bare Ru(0001), reaction HfCp2Me2 → C12H15Hf* + H* (by C-H scission; HfCp2Me2 = bis(cyclopentadienyl)dimethylhafnium) at a full inhibitor layer of pyridine (bound by pyridine → pyridine*; 2.5 per nm²), less one molecule per cell,, 1.57 nm² cell by r²SCAN+rVV10 => Bader charge of the reacting Ru atom at the transition state 0.05 e, Bader charge of the reacting C atom at the transition state -0.33 e, Bader charge of the reacting H atom at the transition state -0.03 e